First-principles data

compound & system & theory & remark & bulk value of the average out-of-plane cation–anion polar shift [Å] \\
\hline
a shorted capacitor of polar (Pca21) HfO2 (111) between Cu(111) electrodes & 6 cation planes thick, fcc Cu strained to fit the film, abrupt single-domain model, polarization counted from cubic fluorite & r²SCAN+rVV10 & not checked against measurements & 0.17 \\
MFM capacitor at V = 0 (film: Pca21 Hf$_{0.5}$Zr$_{0.5}$O$_2$ (001), both electrodes: Ru (0001)) & 8-cation-layer ordered-alloy film, hcp Ru coherently strained to it, single domain, atomically abrupt interfaces, cubic fluorite as the polarization reference & r²SCAN+rVV10 & not checked against measurements & 0.29 \\
(0001)-oriented WZ Al$_{0.67}$Sc$_{0.33}$N between two shorted SrRuO$_3$(001) electrodes terminated by RuO$_2$ planes & 8 cation planes thick, ordered alloy with zigzag chains of the rarer cation, cubic perovskite SrRuO3 strained to fit the film, single domain & r²SCAN+rVV10 & not checked against measurements & 0.50 \\
a shorted capacitor of tetragonal (P4mm) KNbO3 (001) between Ru-ended RuAl(001) electrodes & 17 cation planes thick, ending in KO, CsCl-type RuAl strained to fit the film, abrupt single-domain model & r²SCAN+rVV10 & not checked against measurements & 0.14 \\
zero-bias junction of w-Ga$_{0.67}$Sc$_{0.33}$N(0001) with Ta-terminated TaN(111) on both sides & thickness: 8 cation planes, alloy ordering: zigzag chains of the minority cation, electrodes: B1 TaN strained to the film, domain state: single & r²SCAN+rVV10 & not checked against measurements & 0.58 \\
zero-bias junction of w-GaN(0001) with Nb-terminated NbN(111) on both sides & single-domain model, film thickness of 8 cation planes, NbN (rock salt) epitaxially strained to the film & r²SCAN+rVV10 & not checked against measurements & 0.64 \\
MFM capacitor at V = 0 (film: Pca21 ZrO$_2$ (001), both electrodes: Pd (111)) & single-domain slab with 8 cation planes, fcc palladium strained to fit it, atomically abrupt interfaces, polarization measured from the cubic fluorite structure & r²SCAN+rVV10 & not checked against measurements & 0.29 \\
wurtzite Al$_{0.67}$Sc$_{0.33}$N(0001) thin-film capacitor with its top and bottom Al(111) electrodes shorted together & 8 cation planes thick, ordered alloy with zigzag chains of the rarer cation, fcc Al strained to fit the film, abrupt single-domain model, with 1/3 H added for each outermost cation at its top interface, polarized toward the top interface & r²SCAN+rVV10 & not checked against measurements & 0.50 \\
wurtzite Al$_{0.67}$Sc$_{0.33}$N(0001) thin-film capacitor with its top and bottom W(110) electrodes shorted together & 6 cation layers thick, ordered alloy with zigzag minority-cation chains, bcc W strained to match the film, abrupt interfaces, single domain & r²SCAN+rVV10 & not checked against measurements & 0.50 \\
(001)-oriented polar orthorhombic HfO$_2$ (space group Pca2_1) between short-circuited oxygen-terminated RuO$_2$(100) electrodes & 8 cation planes thick, rutile RuO2 strained to fit the film, abrupt single-domain model, polarization counted from cubic fluorite & r²SCAN+rVV10 & not checked against measurements & 0.29 \\
a shorted capacitor of polar (Pca21) Hf0.5Zr0.5O2 (001) between Co-ended CoSi2(001) electrodes & 8 cation planes thick, ordered alloy, fluorite-type CoSi2 strained to fit the film, abrupt single-domain model, polarization counted from cubic fluorite & r²SCAN+rVV10 & not checked against measurements & 0.29 \\
wurtzite Al$_{0.67}$Sc$_{0.33}$N(0001) thin-film capacitor with its top and bottom Pt(111) electrodes shorted together & 8 cation planes thick, ordered alloy with zigzag chains of the rarer cation, fcc Pt strained to fit the film, abrupt single-domain model, with Mg in place of all the outermost cations at its top interface, polarized toward the top interface, polarity named as it started & r²SCAN+rVV10 & not checked against measurements & 0.50 \\
zero-bias junction of w-Al$_{0.67}$Sc$_{0.33}$N(0001) with Ti-terminated TiN(111) on both sides & 8 cation planes thick, ordered alloy with zigzag chains of the rarer cation, rock-salt TiN strained to fit the film, single domain, with 1/3 N added for each outermost cation at its top interface, polarized toward the top interface & r²SCAN+rVV10 & not checked against measurements & 0.50 \\